First-principles data

Calculations on Mn on Ga's site next to O on N's site in wurtzite GaN (space group P63mc) (charge 0, spin 5/2, about Cs symmetry, nucleus: Ga with 4 N at 1.91 to 1.96 Å, 3.16 Å from the atom with the most spin, mean of 2 alike) with r2SCAN on HSE06 geometries yield a nuclear quadrupole coupling constant (NQCC) of gallium-69 of -8.78 MHz and a spin density integrated over the atom's Voronoi cell of 0.010 electrons.